{"compound": "reaction Ru(EtCp)* → Ru(cyclo[C(CH2CH2)CHCHCHCH])* + H* on Ru(10-11)", "method": "harmonic transition-state theory on rev-vdW-DF2", "remark": "this method missed its lab check on barriers", "log10 of the forward rate constant in s⁻¹ (200 °C)": 7.0, "log10 of the forward rate constant in s⁻¹ (300 °C)": 7.9, "log10 of the forward rate constant in s⁻¹ (400 °C)": 8.6, "log10 of the backward rate constant in s⁻¹ (300 °C, per site at unit coverages)": 5.6}
{"compound": "substitutional N on the O site in amorphous Ga-Zn-O (Ga:Zn = 2:1)", "system": "O site, pre-defect bonds 1.84/1.88 Å to Ga and 1.96 Å to Zn, E_F = E_C, vs. ½N₂ and ½O₂", "method": "HSE06", "remark": "a learned potential made the glass; not checked against measurements, and a related check on crystals missed; a single hole may be bound too weakly; one site in one model", "formation energy (charge 0) [eV]": 4.83}
{"compound": "Ge–I pair (neutral atoms, isolated)", "system": "lowest state found, head-on (180° c.m. scattering), c.m. energies", "method": "scalar-relativistic Hartree-Fock", "remark": "not checked against measurements", "distance of closest approach (at 1000 eV) [Å]": 0.662, "distance of closest approach (at 3000 eV) [Å]": 0.4682}
{"compound": "one additional Zn atom in an sp²-bonded amorphous BN network", "system": "net charge 0, mean of the cells", "method": "r2SCAN", "remark": "the glass is a bond-switching model; charge or spin leaves the guest in some cells; an electronic state is unsure", "Bader charge of Zn (at the transition state of migration) [e]": 0.61, "net spin moment (at the transition state of migration) [μB]": 0, "distance from Zn to its nearest atom (at the transition state of migration) [Å]": 2.19, "strain energy of the glass (at the transition state of migration) [eV]": 0.38}
{"compound": "monolayer WS₂ with an adsorbed Ru_4 cluster", "system": "most stable cluster geometry obtained, surface reaction not included", "method": "PBEsol", "remark": "the same calculation in r2SCAN+rVV10 missed its lab check", "binding energy per atom against isolated adatoms (positive if bound) [eV]": 1.37, "energy to detach one atom as an isolated adatom [eV]": 2.11, "energy per atom relative to the bulk metal [eV]": 2.94, "binding energy per atom against free atoms (positive if bound) [eV]": 4.83}
{"compound": "bare Si(100), with buckled dimers (p(2×2))", "system": "Ge atom (in Cl2Ge; bonded to 2 Cl, and to Si of the surface) of reacted GeCl4 (split into Cl2Ge (on Si) and 2 × Cl (on Si)), coverage 0.85 per nm²", "method": "r²SCAN ΔSCF on r²SCAN+rVV10 geometries", "remark": "not checked against measurements; a 3p hole stands in for the 3d one; other products may be lower; less sure, as electrons probably drifted into a level that the hole pulls down", "core-level Ge 3d5/2 binding-energy shift (relative to Ge bonded to 4 Cl in gaseous GeCl4) [eV]": -3.72, "final-state (screening) part of the Ge 3d5/2 shift (relative to Ge bonded to 4 Cl in gaseous GeCl4) [eV]": -2.39}
{"compound": "gas-phase reaction AsCl2(OEt) → AsCl2 + OEt", "method": "a collision-limit estimate on CCSD(T)//PBE0-D3(BJ)", "remark": "not checked against measurements", "log10 of an upper bound on the high-pressure rate constant in s⁻¹ (200 °C)": -14.9, "log10 of an upper bound on the high-pressure rate constant in s⁻¹ (300 °C)": -8.8, "log10 of an upper bound on the high-pressure rate constant in s⁻¹ (400 °C)": -4.6}
{"compound": "amorphous In-Ga-Zn oxide (In:Ga:Zn = 1:3:6)", "system": "O atom (neighbours Ga at 1.89 Å (which has 5 O), Zn at 1.99 Å (4 O), In at 2.13 Å (6 O), In at 2.48 Å (6 O)), defect-free, quenched sample 4, 1 eV broadening, energy scale calibrated to ZnO's measured peak", "method": "r²SCAN with a full core hole", "remark": "not checked against measurements; a learned potential made the glass", "peak cross-section of the O K-edge absorption (1st of 3 peaks) [Mb]": 0.91, "peak cross-section of the O K-edge absorption (2nd of 3 peaks) [Mb]": 0.88, "peak cross-section of the O K-edge absorption (3rd of 3 peaks) [Mb]": 0.80}
{"compound": "gas-phase reaction InHI2 → InI2 + H", "method": "r²SCAN-D4//PBE0-D3(BJ)", "remark": "not checked against measurements", "bond dissociation enthalpy at 298 K [kJ/mol]": 253.3}
{"compound": "fluorinated (101̄0) facet of wurtzite-phase ZnO carrying 11.9 F per square nanometre", "system": "ligand transfer F* + BCl3 → Cl* + BFCl2, which hands Cl to a top Zn atom (originally bonded to 4 F and 1 O), simulation cell with a 1.34 nm² cross-section parallel to the surface", "method": "HSE06-D3(BJ)//r²SCAN+rVV10", "remark": "r2SCAN+rVV10 missed its lab check on barriers; a higher saddle may lie on the way; no saddle was found; the surface is metastable, as it has a lower form", "overall barrier (largest rise from any state to a later one, desorption included) [eV]": 0.38}
{"compound": "reaction HCl* → Cl* + H* on N-terminated ε-TaN(10-11)", "method": "harmonic transition-state theory on rev-vdW-DF2", "remark": "this method missed its lab check on barriers; no saddle, as the path falls straight to the products; a reactant or product has no intact minimum", "log10 of the backward rate constant in s⁻¹ (300 °C, per site at unit coverages)": -9.0}
{"compound": "layered hexagonal (held flat) AlN with Be on 8.33% of the cation sites and O on 8.33% of the anion sites", "system": "stress-free, one quasi-random Al44Be4N44O4 cell", "method": "r²SCAN+rVV10", "remark": "not checked against measurements", "energy relative to the wurtzite phase [meV per formula unit]": 219.6}